Computed values

Task: estimate the r2SCAN+rVV10//rev-vdW-DF2 result for SiH3N(CH3)2/C54-TiSi2(111) (Si termination, Br precoverage 8.8 nm⁻²) (1.36 nm² cell) (remark: the same calculation in rev-vdW-DF2 missed its lab check on clean surfaces; the surface itself rearranges; an adsorbed state may be short-lived; it may split as it lands; the layer has a lower arrangement that the search missed; may include a further rebuilding of the surface; the layer is metastable).
Answer: adsorption energy (negative if bound) -0.47 eV

Q: What does RPBE-D3//r2SCAN+rVV10 give for SiMe3Cl adsorbed on GaAs(110), with one OH on each top Ga and one H on each top As (coverage 0.74 per nm², intact) (remark: not checked against measurements; the surface is metastable, as it has a lower form; at best metastable, as a reacted form is lower in r2SCAN+rVV10)?
A: The adsorption energy (negative if bound) is -0.52 eV.